Ba3MoO6 (C2/m), (010) surface, 6.0 Å film
functional: r2SCAN+D3(BJ)
specific surface energy: 0.72 J/m^2